compound; space group; theory; remark; calculated band gap [eV]
Li2MnUSe4; P2/m; DFT-HSE06; -; 1.73
rubidium titanium tin chloride (RbTiSn2Cl8); P-1, #2; r2SCAN+U+rVV10; -; 1.85
Ba2ErBiO6; C2/m; DFT-r2SCAN; 4f levels left out; 2.66
GeTaF7; P21, #4; DFT-HSE06; -; 5.77
rubidium lead vanadium oxide (RbPbVO5); C2/c, #15; DFT-HSE06; -; 2.48
barium rhodium oxide (Ba6Rh5O15); R32, #155; DFT-HSE06; -; 1.56
Ba2Ca2BiSbS; I4mm, #107; GW (G0W0 from r2SCAN); -; 1.37
lithium lanthanum zinc germanide (LiLaZn2Ge2); P-3m1, #164; DFT-HSE06; -; 0.00
magnesium tin bromide (Mg2SnBr6); P-31m, #162; DFT-HSE06; -; 3.61
nickel aluminum sulfide (NiAl2S4); R-3m, #166; DFT-HSE06; -; 2.17
CsPb(BF4)Cl2; P-4m2; DFT-r2SCAN; -; 3.98
rubidium thorium fluoride (Rb5ThF9); Cmc21, #36; DFT-r2SCAN; -; 6.60